Calculated properties

formula	case	theory	remark	activation barrier (from the adsorbed state) [eV]	transition-state energy (relative to the separated reactants) [eV]	reverse barrier (from the adsorbed products) [eV]	overall barrier (largest rise from any state to a later one, desorption included) [eV]
α-cristobalite SiO₂(101) surface with a single-silanol density of 4.9 nm⁻²	reaction O-AlMe2* + N2O → O-AlMe(OMe)* + N2 (oxidant's insertion; following O-H* + AlMe3 → O-AlMe2* + CH4; the grafted Al is bonded to one O and one OH of the surface), in-plane supercell area 1.63 nm²	rev-vdW-DF2//r²SCAN+rVV10	not checked against measurements	1.53	1.29	4.82	1.53
(2×1)-reconstructed Si(100) surface with each dimer atom capped by a single F	etch step (*Si)2(*SiF)Si• + NF3(g) → (*Si)2(*SiF)SiF + NF2(g) (the dangling bond taking F from NF3), A_cell = 1.18 nm²	rev-vdW-DF2//r²SCAN+rVV10	r2SCAN+rVV10 missed its lab check on barriers; semilocal DFT tends to lower or remove radicals' barriers	0.06	-0.13	2.90	0.12